Simulation summary

a 3-atom Pt cluster on monolayer MoS2, lowest form found, unreacted with the surface by PBEsol (remark: the same calculation in r2SCAN+rVV10 missed its lab check; the program warned about an electronic state) => E$_{bind}$ per atom, free-atom reference (positive = stable) 3.99 eV
a 2-atom Co cluster on Si(111), with one H on each top Si atom, lowest form found, including any reaction with the surface by HSE06+D3(BJ)//r²SCAN+rVV10 (remark: the same calculation in r2SCAN+rVV10 missed its lab check; it reacts with the surface, and a lower structure may well be missing) => E$_{bind}$ per atom, free-atom reference (positive = stable) 1.90 eV
clean α-Al$_{2}$O$_{3}$(0001) surface with an adsorbed Pt_5 cluster, lowest-energy structure found, unreacted with the surface by rev-vdW-DF2 (remark: the same calculation in r2SCAN+rVV10 missed its lab check; the program warned about an electronic state) => E$_{bind}$ per atom, free-atom reference (positive = stable) 4.12 eV